r²SCAN+rVV10 run on monoclinic Tl2SnSeS (P21/m) finished: energy of formation = -0.45 eV per atom
r²SCAN run on tetragonal U3Si2C2 (001) surface (I4/mmm), top layer half a layer of U, then Si, U and C finished: moment within spheres of topmost atoms (U) = 2.22 μB
r²SCAN+rVV10 with HSE06 band edges run on monoclinic Ag3SbSe2S2 (C2), H interstitial (H(i)) finished: unpaired electrons (charge +1) = 0.00, unpaired electrons (charge 0) = 1, unpaired electrons (charge -1) = 0.00
r²SCAN with HSE06 band edges run on K-phase YSiO2N (C2/c), N vacancy (VN), 8f site at (0.1, 0.34, 0.12) (remark: further charges may be stable; By its imaginary polar vibration the perfect crystal would distort at 0 K, and these numbers are for the undistorted form) finished: zero phonon line (electron capture at charge +3) = 4.17 eV, relaxation energy (electron capture at charge +3) = 2.21 eV, mean phonon energy (electron capture at charge +3) = 56 meV, lower bound on the Huang Rhys factor (electron capture at charge +3) = 39.6, classical barrier to nonradiative capture (electron capture at charge +3) = 0.43 eV, emission peak if radiative (electron capture at charge +3) = 1.96 eV
r²SCAN with HSE06 band edges run on hexagonal Ca2CuZn2P3 (P63/mmc), substitutional O impurity at the P site (OP), Wyckoff position 4f (1/3, 2/3, 0.07), most favorable growth conditions for the defect (remark: further charges may be stable) finished: formation energy with Fermi level in mid gap = 2.26 eV
r²SCAN run on monoclinic hafnium oxide, V(Hf)-mediated Sr(Hf) diffusion, net charge -6 (remark: The guest and the vacancy have formal charges of one sign, so they may repel, and be kept together only by the definition) finished: migration barrier (within the (1 0 0) plane) = 3.22 eV, upper bound on the migration barrier (in all three dimensions) = 4.42 eV
r²SCAN+rVV10 run on NiAs-type magnesium telluride (10-12) surface, top layer Te, then 2 Mg finished: filled surface states above valence top = 0.13 eV, tensile surface stress averaged over directions = 0.9 N/m
r²SCAN+rVV10 with HSE06 band edges run on tetragonal CdIn2GeAs4 (I-42m), Ge vacancy (VGe) finished: transition level above valence band (+2/0) = 0.08 eV, transition level below conduction band (+2/0) = 0.39 eV
r²SCAN run on hexagonal DyPdIn (11-21) surface (P-62m), top layer 2 Pd, then 2 Dy finished: work function = 3.61 eV
r²SCAN run on rhombohedral Y2CS (01-12) surface (R-3m), top layer Y, then CS, from the bulk band edges (remark: The ionisation energy lies outside the usual range, so it may be wrong) finished: ionization potential = 1.76 eV
r²SCAN+rVV10 run on tetragonal RbBa4Sb3O (101) surface (I4/mcm), top layer half a layer of RbBa2, then Sb, from the bulk band edges finished: electron affinity = 1.58 eV
r²SCAN with HSE06 band edges run on CuAlGeS4 (I-4), S vacancy finished: transition level above valence band (+2/0) = 0.62 eV, transition level below conduction band (+2/0) = 2.35 eV
r²SCAN+rVV10 with HSE06 band edges run on alpha-bismuth selenide, antisite Bi on the Se sublattice (BiSe), crystallographic site 6c, frac. coords. [0, 0, 0.21] finished: unpaired electrons (charge 0) = 1, unpaired electrons (charge -1) = 0.00
r²SCAN run on cubic strontium stannate finished: energy above hull = 35 meV/atom, cohesive energy = 5.16 eV/atom, density = 6.31 g/cm³, formation energy with spin-orbit coupling = -2.442 eV/atom [observed: SrSnO3 (orthorhombic, Pnma): density 6.56 g/cm³ (powder, X-ray density)]
r²SCAN run on cubic yttrium oxide (Ia-3), N–F defect pair (NO–FO) (remark: F_O–N_O(+5) may not be converged) finished: transition level above valence band (+5/+3) = 0.12 eV
r²SCAN run on monoclinic Sr5Ge2N6 (11-1) surface (C2/c), top layer Sr, then N, from the bulk band edges finished: ionization potential = 2.45 eV